According to r²SCAN, an O atom (bonded to 2 In, 1 Ga and 1 Zn at 1.95 to 2.15 Å) in InGaZnO4 quenched into the amorphous state at 3 K ps⁻¹ (quenched, defect-free, sample ID 4) (remark: such values missed their lab check; a learned potential made the glass) has a ¹⁷O quadrupole coupling C_Q (eQV_zz/h) of 2.19 MHz and a ηQ of 0.40.
At the HSE06 on r2SCAN geometries level, an O atom (bonded to 2 In and 1 Ga; 3.83 Å from the defect) at interstitial H (charge +1; as a hydroxyl; nearest metals Ga at 2.3 Å, In at 2.6 Å, In at 2.8 Å, In at 3.0 Å and In at 3.0 Å) in a-InGaO (In:Ga = 3:1) (remark: such values missed their lab check; a learned potential made the glass) shows a ¹⁷O quadrupole coupling C_Q (eQV_zz/h) of 5.49 MHz.
According to HSE06 on r2SCAN geometries, an O atom (bonded to 1 In, 1 Ga and 1 Zn; 2.96 Å from the defect) at an O vacancy (charge +2; the missing O was bonded to 1 In and 2 Ga; nearest metals In at 2.2 Å, Ga at 3.0 Å, Ga at 3.0 Å, Zn at 3.1 Å and Ga at 3.4 Å) in amorphous In-Ga-Zn oxide (In:Ga:Zn = 1:1:2) (remark: such values missed their lab check; a learned potential made the glass) has a ¹⁷O quadrupole coupling C_Q (eQV_zz/h) of 5.07 MHz.
According to r²SCAN, an O atom (bonded to 2 In and 2 Ga; 3.92 Å from the defect) at an O vacancy (charge 0; the missing O was bonded to 1 In, 1 Ga and 1 Zn; nearest metals Zn at 1.5 Å, Ga at 1.6 Å, In at 2.5 Å, Ga at 3.1 Å and Ga at 3.1 Å) in amorphous indium gallium zinc oxide with an atomic ratio of In:Ga:Zn = 1:3:2 (remark: such values missed their lab check; a learned potential made the glass; the sign means little, as η is near 1) has a ¹⁷O quadrupole coupling C_Q (eQV_zz/h) of 3.41 MHz and a ηQ of 0.94.
At the HSE06 on r2SCAN geometries level, an O atom (bonded to 1 In, 1 Ga and 1 Zn; 3.48 Å from the defect) at interstitial H (charge +1; as a hydroxyl; nearest metals Zn at 2.5 Å, In at 2.7 Å, In at 2.8 Å, In at 3.2 Å and In at 3.2 Å) in amorphous indium gallium zinc oxide with an atomic ratio of In:Ga:Zn = 2:1:1 (remark: such values missed their lab check; a learned potential made the glass) shows a ¹⁷O quadrupole coupling C_Q (eQV_zz/h) of 5.89 MHz.
According to HSE06 on r2SCAN geometries, an O atom (bonded to 1 Ga and 2 Zn at 1.80 to 1.89 Å) in amorphous In-Ga-Zn oxide (In:Ga:Zn = 1:3:6) (defect-free, quenched sample 2) (remark: such values missed their lab check; a learned potential made the glass) has a ¹⁷O quadrupole coupling C_Q (eQV_zz/h) of 3.28 MHz.
According to r²SCAN, an O atom (bonded to 3 Ga at 1.83 to 2.00 Å) in a-GaZnO (Ga:Zn = 2:1) (quenched, defect-free, sample ID 1) (remark: such values missed their lab check; a learned potential made the glass) has a ¹⁷O quadrupole coupling C_Q (eQV_zz/h) of 5.56 MHz and a ηQ of 0.31.
According to r²SCAN, an O atom (bonded to 3 In and 1 Ga; 2.68 Å from the defect) at interstitial H (charge -1; as H on metal; nearest metals In at 1.8 Å, In at 2.0 Å, Ga at 3.2 Å, In at 3.3 Å and Zn at 3.5 Å) in amorphous indium gallium zinc oxide with an atomic ratio of In:Ga:Zn = 10:1:1 (remark: such values missed their lab check; a learned potential made the glass; usually not the lowest form at this charge) has a ¹⁷O quadrupole coupling C_Q (eQV_zz/h) of 2.98 MHz and a ηQ of 0.59.
At the r²SCAN level, an O atom (bonded to 2 In and 2 Ga at 1.87 to 2.38 Å) in a-InGaO (In:Ga = 1:2) (quenched, defect-free, sample ID 2) (remark: such values missed their lab check; a learned potential made the glass) shows a ¹⁷O quadrupole coupling C_Q (eQV_zz/h) of 2.83 MHz and a ηQ of 0.64.
According to LAK on r2SCAN geometries, an O atom (bonded to 3 In; 1.87 Å from the defect) at interstitial H (charge -1; as a hydroxyl; nearest metals Ga at 2.3 Å, In at 2.4 Å, In at 2.6 Å, Zn at 2.7 Å and In at 2.7 Å) in amorphous In-Ga-Zn oxide (In:Ga:Zn = 4:1:1) (remark: such values missed their lab check; a learned potential made the glass; metals trap two of the electrons, and in HSE06 such forms are almost never as stable as charge +1) has a ¹⁷O quadrupole coupling C_Q (eQV_zz/h) of 3.22 MHz.
At the HSE06 on r2SCAN geometries level, an O atom (bonded to 3 Ga; 3.35 Å from the defect) at interstitial H (charge -1; as a hydroxyl; nearest metals Ga at 2.4 Å, Ga at 2.7 Å, Ga at 2.8 Å, Ga at 2.9 Å and Ga at 3.1 Å) in amorphous Ga2O3 (remark: such values missed their lab check; a learned potential made the glass; metals trap two of the electrons, and in HSE06 such forms are almost never as stable as charge +1) shows a ¹⁷O quadrupole coupling C_Q (eQV_zz/h) of 6.22 MHz.
At the HSE06 on r2SCAN geometries level, an O atom (neighbours Zn at 1.90 Å (which has 4 O), Zn at 1.95 Å (4 O), Zn at 2.13 Å (4 O), In at 2.15 Å (6 O); 2.44 Å from the defect) at interstitial H (charge -1; as H on metal; nearest metals Zn at 1.7 Å, Zn at 1.7 Å, Zn at 2.6 Å, Zn at 2.6 Å and Zn at 2.7 Å) in a-InZnO (In:Zn = 1:3) (remark: such values missed their lab check; a learned potential made the glass; usually not the lowest form at this charge) shows a ¹⁷O quadrupole coupling C_Q (eQV_zz/h) of -1.06 MHz and a ηQ of 0.54.
At the LAK on r2SCAN geometries level, an O atom (bonded to 2 Ga and 1 Zn; 3.67 Å from the defect) at interstitial H (charge +1; as a hydroxyl; nearest metals Zn at 2.4 Å, Zn at 2.5 Å, Ga at 2.6 Å, In at 2.7 Å and In at 2.8 Å) in amorphous indium gallium zinc oxide with an atomic ratio of In:Ga:Zn = 4:2:3 (remark: such values missed their lab check; a learned potential made the glass) shows a ¹⁷O quadrupole coupling C_Q (eQV_zz/h) of 3.18 MHz.
At the r²SCAN level, an O atom (bonded to 3 In and 1 Ga; 2.58 Å from the defect) (the higher in coupling of 2 such) at an O vacancy holding one H (charge +1; as H on metal; the missing O was bonded to 2 In and 2 Ga; nearest metals Ga at 2.1 Å, In at 2.2 Å, In at 2.2 Å, Ga at 2.4 Å and In at 3.5 Å) in amorphous indium gallium zinc oxide with an atomic ratio of In:Ga:Zn = 3:2:1 (remark: such values missed their lab check; a learned potential made the glass) shows a ¹⁷O quadrupole coupling C_Q (eQV_zz/h) of 2.96 MHz and a ηQ of 0.11.
According to LAK on r2SCAN geometries, an O atom (bonded to 2 Ga and 1 Zn; 3.02 Å from the defect) at interstitial H (charge +1; as a hydroxyl; nearest metals Ga at 2.5 Å, Ga at 2.5 Å, Zn at 2.5 Å, Zn at 2.5 Å and Ga at 2.6 Å) in amorphous Ga-Zn oxide (Ga:Zn = 5:1) (remark: such values missed their lab check; a learned potential made the glass; includes a lasting rearrangement of the glass) has a ¹⁷O quadrupole coupling C_Q (eQV_zz/h) of 4.88 MHz.
According to HSE06 on r2SCAN geometries, an O atom (bonded to 1 In and 2 Ga; 2.37 Å from the defect) at an O vacancy holding two H (charge 0; as two H on metals; the missing O was bonded to 3 Ga; nearest metals Ga at 2.0 Å, Ga at 2.0 Å, Ga at 2.5 Å, Ga at 3.2 Å and Ga at 3.6 Å) in a-InGaO (In:Ga = 1:5) (remark: such values missed their lab check; a learned potential made the glass; the sign means little, as η is near 1) has a ¹⁷O quadrupole coupling C_Q (eQV_zz/h) of -5.04 MHz.
According to LAK on r2SCAN geometries, an O atom (bonded to 2 In and 2 Zn; 3.35 Å from the defect) at interstitial H (charge -1; as H on metal; nearest metals Ga at 1.6 Å, Ga at 2.0 Å, Zn at 2.6 Å, Zn at 3.1 Å and In at 3.3 Å) in amorphous indium gallium zinc oxide with an atomic ratio of In:Ga:Zn = 2:1:3 (remark: such values missed their lab check; a learned potential made the glass; usually not the lowest form at this charge) has a ¹⁷O quadrupole coupling C_Q (eQV_zz/h) of -3.18 MHz.
According to HSE06 on r2SCAN geometries, an O atom (bonded to 2 Ga and 1 Zn at 1.81 to 1.99 Å) (the higher in coupling of 2 such) in amorphous Ga-Zn oxide (Ga:Zn = 1:2) (defect-free, quenched sample 1) (remark: such values missed their lab check; a learned potential made the glass) has a ¹⁷O quadrupole coupling C_Q (eQV_zz/h) of 5.42 MHz.
According to HSE06 on r2SCAN geometries, an O atom (bonded to 2 Ga and 1 Zn; 2.86 Å from the defect) at an O vacancy holding one H (charge -1; as H on metal; the missing O was bonded to 1 In, 1 Ga and 2 Zn; nearest metals Ga at 1.5 Å, In at 1.9 Å, Zn at 2.2 Å, In at 3.0 Å and In at 3.6 Å) in amorphous indium gallium zinc oxide with an atomic ratio of In:Ga:Zn = 2:1:2 (remark: such values missed their lab check; a learned potential made the glass; metals trap two of the electrons, and in HSE06 such forms are almost never as stable as charge +1) has a ¹⁷O quadrupole coupling C_Q (eQV_zz/h) of 5.53 MHz.
At the HSE06 on r2SCAN geometries level, an O atom (bonded to 2 In and 2 Zn; 3.21 Å from the defect) at an O vacancy (charge +2; the missing O was bonded to 3 In and 1 Zn; nearest metals In at 2.4 Å, In at 2.4 Å, In at 2.4 Å, Zn at 2.9 Å and In at 3.2 Å) in amorphous indium gallium zinc oxide with an atomic ratio of In:Ga:Zn = 3:1:2 (remark: such values missed their lab check; a learned potential made the glass) shows a ¹⁷O quadrupole coupling C_Q (eQV_zz/h) of -2.32 MHz.
According to r2SCAN with semicore states, an O atom (bonded to 2 In and 1 Zn at 1.97 to 2.15 Å) in amorphous indium gallium zinc oxide with an atomic ratio of In:Ga:Zn = 2:2:1 (quenched, defect-free, sample ID 5) (remark: such values missed their lab check; a learned potential made the glass) has a ¹⁷O quadrupole coupling C_Q (eQV_zz/h) of 5.69 MHz.
According to r2SCAN with semicore states, an O atom (bonded to 3 In and 1 Zn at 2.11 to 2.23 Å) in amorphous indium gallium zinc oxide with an atomic ratio of In:Ga:Zn = 3:1:1 (quenched, defect-free, sample ID 4) (remark: such values missed their lab check; a learned potential made the glass) has a ¹⁷O quadrupole coupling C_Q (eQV_zz/h) of 2.40 MHz.
According to HSE06 on r2SCAN geometries, an O atom (bonded to 1 In, 1 Ga and 2 Zn; 2.75 Å from the defect) at an O vacancy holding one H (charge +1; as H on metal; the missing O was bonded to 1 In and 2 Ga; nearest metals Ga at 1.8 Å, In at 2.2 Å, Ga at 2.9 Å, Ga at 3.4 Å and Ga at 3.6 Å) in amorphous indium gallium zinc oxide with an atomic ratio of In:Ga:Zn = 2:3:1 (remark: such values missed their lab check; a learned potential made the glass; includes a lasting rearrangement of the glass) has a ¹⁷O quadrupole coupling C_Q (eQV_zz/h) of 4.66 MHz.
At the LAK on r2SCAN geometries level, an O atom (bonded to 3 Ga at 1.86 to 1.89 Å) in amorphous Ga-Zn oxide (Ga:Zn = 1:1) (defect-free, quenched sample 1) (remark: such values missed their lab check; a learned potential made the glass) shows a ¹⁷O quadrupole coupling C_Q (eQV_zz/h) of 4.97 MHz.